First-principles data

Calculations on the (010) surface of HfZrPdPtSi2 (space group Pmc21, #26) (thickness t = 22.6 Å) with PBEsol yield a WF of 3.7 eV. With optB88-vdW, we obtain for the (110) surface of LaIrP (space group I41md) (7.3 Å film) a WF of 3.7 eV. Calculations on the (10-11) surface of GeP3 (space group R-3m, #166) (thickness t = 15.4 Å) with PBEsol yield a WF of 4.5 eV. With LDA, we obtain for the (100) surface of NbSiAs (space group P4/nmm, #129) (thickness t = 8.8 Å) a WF of 4.8 eV.